Formula, Space group, System, Theory, Remark, Result, experimental value
MgHf2N3I, P4/mmm, "Zn substituting for Mg, 1 in 4", PET-MAD-S 1.6 (machine-learned potential), -, substitutional energy 2.21 eV, -
NbSSe, -, freestanding sheet, r²SCAN, doubtful, N(E) within ~0.4 eV of E_F 0.501 states/eV per atom, -
Sr7CaIn2Bi2, "Fmm2, orthorhombic", -, PET-OMat-S (machine-learned potential), -, S-wave velocity of the polycrystalline material 1.547 km s⁻¹; Θ_D (elastic) 149.7 K, -
wurtzite cadmium monosulfide, -, "As at the S position (AsS), substitution level 1/24", r2SCAN+D3(BJ), doubtful: it includes the strain energy of another functional's geometry, substitutional energy 2.83 eV, -
niobium(IV) selenide, -, "freestanding sheet, at an in-plane biaxial strain of +0.5%", GFN1-xTB (tight binding), -, N(E) within ~0.4 eV of E_F 1.059 states/eV per atom, -
RuCo3Si4, R3, "Al substituting for Si (next to 6 Co, 1 Ru and 6 Si), 25% Al", GGA-PBE, -, N(E) within ~0.4 eV of E_F 0.587 states/eV per atom; DOS spin polarization near E_F -21.28 %; net magnetic moment of the simulation cell (spin only) 1.553 Bohr magnetons; highest spin magnetic moment among all atomic sites 0.484 Bohr magnetons, -
3R-gallium monoselenide, -, "neutral Ga monovacancy (VGa) (site 2 of 2), biaxial ε_∥ = -1% on (0001), 28 atoms/cell", LDA, doubtful, net magnetic moment of the simulation cell (spin only) 0.000 Bohr magnetons; highest spin magnetic moment among all atomic sites 0.000 Bohr magnetons, -
ThCr2Si2-type BaRh2As2, "I4/mmm, tetragonal", "neutral interstitial N (N_{i}), 25-site supercell, all Δμ = 0 relative to the elemental phases", r²SCAN, doubtful: it includes the strain energy of another functional's geometry, formation energy E_f 1.83 eV, -
ZrTi3N4, "Pm-3m, cubic", "vanadium at the Zr position, substitution level 1/4", r2SCAN+rVV10, doubtful: it includes the strain energy of another functional's geometry, substitutional energy 1.04 eV, -
InGaAl2N4, "Cm, monoclinic", "(010) slab, 8.1 Å thick layer", GGA-PBEsol, -, electron affinity (EA) 4.09 eV, -
ZrTiN2, "R-3m, rhombohedral", "(10-10) slab, 4.5 Å thick layer", LDA, -, N(E) within ~0.2 eV of E_F 0.540 states/eV per atom, -
Li2Fe2CS, "P4mm, tetragonal", -, LAK, doubtful, N(E) within ~0.4 eV of E_F 0.374 states/eV per atom, -
WMoN2, "P63/mmc, hexagonal", "neutral Mo-on-W antisite (MoW), 32 atoms/cell", SCAN, -, N(E) within ~0.4 eV of E_F 0.386 states/eV per atom, -
cubic lithium iodide, -, "(110) slab, 6.3 Å thick layer", LDA, -, ionisation energy 5.66 eV, LiI (Fm-3m): ionisation energy 7.3 eV (photoemission threshold)
Pd2Ni3, "C2/m, monoclinic", "(100) slab, 7.4 Å thick layer", GGA-PBEsol, -, net magnetization 0.61 μB per atom, -
rock-salt scandium monobismuthide, -, -, SevenNet-0 (machine-learned potential), -, formation energy per atom -0.69 eV/atom, -
C16 Zr2Ni, I4/mcm, "(101) surface, 10.2 Å film", r²SCAN, -, N(E) within ~0.2 eV of E_F 1.070 states/eV per atom, -
corundum-type gallium sesquioxide, -, "neutral interstitial Li (Li_{i}), 40 atoms/cell", r²SCAN, -, calculated largest spacing between adjacent energy levels near the Fermi level 3.457 eV; calculated energy gap between occupied and unoccupied states 0.000 eV, "undoped Ga2O3 (α, corundum, R-3c): band gap 5.1 eV"
RuCuAl4, "R-3m, rhombohedral", "(11-20) slab, 4.1 Å thick layer", GGA-PBEsol, -, surface formation energy 1.53 J m⁻², -
Ru2HgSi, "P4/mmm, tetragonal", -, GGA-PBE, -, N(E) within ~0.4 eV of E_F 0.871 states/eV per atom, -
ZrSnSe4, "Imma, orthorhombic", "(110) slab, 5.4 Å thick layer", GGA-PBE, -, mean nearest-neighbour (NN) spacing 2.561 Å; slab thickness d between the centres of the outermost atoms 3.817 Å; minimum interatomic distance 2.521 Å, -
B1 rubidium bromide, -, "(110) slab, 9.9 Å thick layer", r2SCAN+D4, -, ionisation energy 5.72 eV, -
NbWTe3S, -, freestanding sheet, GGA-PBEsol, -, formation energy per atom -0.41 eV/atom, -
AuCd, -, "(11-20) thin film, thickness ≈ 8 Å, In substituted for the outermost Cd", PBE+D4, -, vacuum work function 4.24 eV, -